HSE06 run on tetragonal BaPt2Zn4 (P42/mnm), Pd atom occupying a Pt lattice site (PdPt), substituted fraction x = 1/8 finished: density of states within about 0.4 eV of the Fermi level = 0.240 states/eV per atom
MACE-MPA-0+D3(BJ) (machine-learned potential) run on orthorhombic F2OV (Imm2) (remark: doubtful: it relaxed to a cell whose proportions differ from the given one's by over 8%) finished: volume = 13.6 Å³/atom
AM05 run on cubic Fe4WZn (F-43m), neutral missing Zn atom (VZn), 24-atom host supercell finished: density of states within about 0.4 eV of the Fermi level = 0.907 states/eV per atom, spin polarisation near the Fermi level = -4.16 %, net spin moment of the cell = 24.56 μB, largest spin moment on one atom = 1.788 μB
OFR2 run on Cd3ZnS3Te (R3m), Se substituting for Te, 1 in 4 (remark: doubtful: it includes the strain energy of another functional's geometry) finished: substitution energy = -0.63 eV
r2SCAN run on orthorhombic Hf3Mo2Si4Zr (Amm2) finished: density = 9.242 g/cm³, mean distance to the nearest neighbour = 2.544 Å, lattice constant a = 3.760 Å, lattice constant b = 9.426 Å, lattice constant c = 9.439 Å, mean distance from Hf to its 6 nearest neighbours = 2.730 Å
WC run on La3Fe2Sn7 (P2/m), Ba substituting for La (next to 4 Fe and 10 Sn), 1 in 6 (remark: doubtful: it includes the strain energy of another functional's geometry) finished: substitution energy = 0.41 eV
WC run on Ir, film with its surfaces parallel to the (0001) planes, around 13 angstroms thick, outermost iridium swapped out for palladium finished: density of states within about 0.2 eV of the Fermi level = 1.334 states/eV per atom
mBEEF run on NiTe (R3m), S substituting for Te, 1 in 15 (remark: doubtful: it includes the strain energy of another functional's geometry) finished: substitution energy = 0.23 eV
SCAN+rVV10 run on MnSn2O2Cl2 (C2/m), sheet, 2 layers (remark: not the ground state) finished: net moment = 0.71 μB/atom
PBEsol run on trigonal AlBaIrO6 (P312) (remark: without LO-TO splitting) finished: top optical phonon = 738 cm-1
PBEsol+D3 run on monoclinic B2C8CuN8 (C2/m), 2D slab, 2 layers thick finished: computed band gap = 0.81 eV
PET-MAD-S 1.6 (machine-learned potential) run on monoclinic MgSSe3Zn3 (Cm), neutral antisite Mg on the Zn sublattice (MgZn) (site 1 of 3), 32-atom cell, chemical potentials of the pure elements finished: defect formation energy = -1.18 eV
PBEsol run on monoclinic AlCa4Ga3O10 (C2) finished: volume = 11.8 Å³/atom
PBEsol run on TaNbMnB4 (Imm2), (010) surface, 8.0 Å film finished: mean distance to the nearest neighbour = 1.983 Å, distance between the film's outermost nuclei = 6.448 Å, shortest distance between two atoms = 1.747 Å
HISS run on triclinic Cl3HMn (P-1) (remark: not the ground state) finished: net moment = 1.00 μB/atom
mBEEF run on monoclinic Mg3S4Se2Zn3 (Cm), neutral missing S atom (VS) (site 2 of 4), 36-atom cell, chemical potentials of the pure elements (remark: doubtful: it includes the strain energy of another functional's geometry) finished: defect formation energy = 4.57 eV